Computed values

crystal; space group; system; method; remark; result; lab value
orthorhombic BaCaAl₄Se₄Te₄; C222; -; GGA-PBEsol; -; electron effective mass m* 0.39 m_e; -
CaGaPb; P63/mmc; -; GGA-PBEsol; -; "unit-cell edge length a 4.564 Å; unit cell dimension c 17.23 Å; density ρ 6.775 g/cm³; avg. NN distance rNN 2.918 Å"; -
trigonal NbV₃CN₃; P3m1; -; TPSS; -; magnetic moment per atom 0.23 Bohr magnetons per atom; -
triclinic C₁₀H₈Cl₂AgI₂N₂; P1̄; -; GGA-PBEsol; doubtful: a missing or small moment may come from starting with too little spin, or none; density of states N(E) averaged over approximately EF ± 0.4 eV 0.110 states/eV per atom; -
orthorhombic Mn₃Ga; Pmm2; -; MACE-MPA-0 (machine-learned potential); -; mean atomic volume 12.3 Å3/atom; -
MgCd3SeTe3; P3m1; -; r²SCAN; -; "hole eff. mass (directional harmonic avg.) 0.314 m_e; G_Hill 13.72 GPa; Young's modulus (Voigt–Reuss–Hill average) 37.10 GPa; elastic stiffness coefficient c11 61.16 GPa; elastic stiffness coefficient c12 34.57 GPa"; -
monoclinic Sn₃C₄; C2/m; -; HSE; doubtful: it includes the strain energy of another functional's geometry; formation energy 1.04 eV atom⁻¹; -
tetragonal PdPtAgZn; I4/mmm; -; r2SCAN+SOC; -; mean atomic volume 15.0 Å3/atom; -
3R-molybdenum diselenide; R3m; -; GFN1-xTB (tight binding); doubtful: it relaxed to a cell whose proportions differ from the given one's by over 8%; hole eff. mass (directional harmonic avg.) 1.317 m_e; MoSe2 (phase not stated): hole mass 0.67 m_e (monolayer, spin-resolved, lighter of two spin-split valence bands)
tetragonal Am₂O₂BrCl; P4mm; +2% biaxial strain in the (100) plane; HSE; -; magnetic moment per atom 2.00 Bohr magnetons per atom; -
tetragonal ScMn₂Ga₅; I4/mmm; spins alternating (101) planes; TM; -; "density of states N(E) averaged over approximately EF ± 0.4 eV 0.700 states/eV per atom; maximum local spin moment 2.657 μB"; -
Rh2Al2Si; P-3m1; on the lattice of Co2Al2Si; MACE-MPA-0 (machine-learned potential); -; bulk modulus K 350 GPa; -
Mg2HgS2Te; Imm2; -; GGA-PBEsol; -; electron effective mass m* 0.16 m_e; -
rhombohedral Lu₂C; R3̄m; on the lattice of Y2C; PBEsol+SOC; -; density of states N(E) averaged over approximately EF ± 0.2 eV 0.779 states/eV per atom; -
rhombohedral SnSi₈C; R3m; -; PET-OMat-S (machine-learned potential); -; lowest zone-center optical phonon frequency (negative if imaginary) 28.27 cm⁻¹; -
monoclinic SrZrTi₂O₇; C2; -; revTPSS; doubtful; hole eff. mass (directional harmonic avg.) 3.027 m_e; -
tetragonal VZn₅Ag₂; I4/mmm; on the lattice of VAu5Ag2; r²SCAN; -; "avg. NN distance rNN 2.776 Å; mean distance between the zinc site and the 12 closest atoms 2.887 Å"; -
D022 tantalum trialuminide; I4/mmm; -; r²SCAN; -; "density ρ 6.959 g/cm³; avg. NN distance rNN 2.711 Å; unit-cell edge length a 3.834 Å; unit cell dimension c 8.501 Å; mean distance between the tantalum site and the 12 closest atoms 2.812 Å"; density 7.02 g/cm³ (given as specific gravity), a = 5.433 Å (D0_22, enlarged cell, a is sqrt2 times conventional)
trigonal Ga₂Al₄P₅As; P3m1; -4.5% biaxial strain in the (0001) plane, other dimensions held; GGA-PBEsol; -; "median photon energy of the optical transitions 4.726 eV; strain energy 60.44 meV atom⁻¹; mean biaxial stress (tension positive) -11.27 GPa"; -
tetragonal CrCo₇; P4/mmm; -; GGA-PBEsol; doubtful; magnetic moment per atom 0.95 Bohr magnetons per atom; -
orthorhombic TiMo₂TaSi₄; Pmm2; -; HSE; -; density of states N(E) averaged over approximately EF ± 0.2 eV 0.261 states/eV per atom; -
monoclinic LaPdPtGe₂; C2; -; HSE03; -; density of states N(E) averaged over approximately EF ± 0.4 eV 0.426 states/eV per atom; -
MnAu5Ag2; I4/mmm; -; GGA-PBEsol; -; magnetic moment per atom 0.54 Bohr magnetons per atom; -
tetragonal Ga₂Se₂Te; I4₁md; +0.75% biaxial strain in the (001) plane; LDA; -; computed lowest direct bandgap 1.728 eV; -